Computed values

PBE run on MoFeP [No. 62] finished: largest single-site spin moment (m_max) = 0.000 Bohr magnetons
PBE run on CdHg4Se5 [No. 119] finished: ρ_calc = 7.097 g/cc, mean distance to the closest neighbouring atom = 2.707 Å, unit-cell edge length a = 4.438 Å, unit-cell edge length c = 31.11 Å, average distance from the Hg site to its 4 nearest neighbors = 2.715 Å
HSE06@PBE run on KCaZrTaO6 [No. 216], at a pressure of 4 GPa finished: calculated E_g (direct) = 4.656 eV
PBE run on Si4GeC3 [No. 8], [010] axis strained uniaxially by -1.5% finished: distance from Si to its farthest first-shell neighbor = 2.119 Å, average lateral strain = 0.220 %